Calculated properties

[DFT (PBEsol)] TiNi4Al3 intermetallic in I4/mmm: calculated bandgap energy = 0.0 eV
[HSE06 hybrid DFT] tantalum vanadium titanium selenide TaVTi2Se8 in P-1, keeping the TaVSn2Se8 lattice (remark: doubtful): calculated bandgap energy = 0.3 eV
[r2SCAN meta-GGA] Pb7SSe5Te in R3m, uniaxial strain ε = +1.5% along [0001]: calculated bandgap energy = 0.6 eV
[GW (G0W0 from PBEsol)] ordered Hf0.8Zr0.2Se2, 2D slab: calculated bandgap energy = 1.8 eV
[GW (G0W0 from r²SCAN)] ReTe2Cl12 in P-1, uniaxial strain ε = -2.4% along [001]: calculated bandgap energy = 2.6 eV
[WC] lanthanum titanium antimonide La3TiSb5 in P6_3/mcm: calculated bandgap energy = 0.0 eV
[M06-SX] Sn3S3Se2Te in P3m1: calculated bandgap energy = 0.0 eV
[HSE06 hybrid DFT] Ca2SiS4 in P21/m: calculated bandgap energy = 3.6 eV
[r²SCAN+rVV10] ordered SnSe0.5Te0.5 in Cm: calculated bandgap energy = 0.5 eV
[DFT (PBEsol)] vanadium titanium carbide VTi5C6 in C2/m, under biaxial strain of +1.5% in the (100) plane: calculated bandgap energy = 0.0 eV
[DFT (PBEsol)] indium bismuth telluride InBiTe in Pnma: calculated bandgap energy = 0.3 eV
[DD-r²SCANH] cesium chloride CsCl3 in R-3m: calculated bandgap energy = 6.3 eV